Calculated properties

Compound  Symmetry  Theory  Reflectance trough wavelength [nm]  R at the reflectance dip [%]
Y3Ag4SnS8  R-3m  r2SCAN  550  22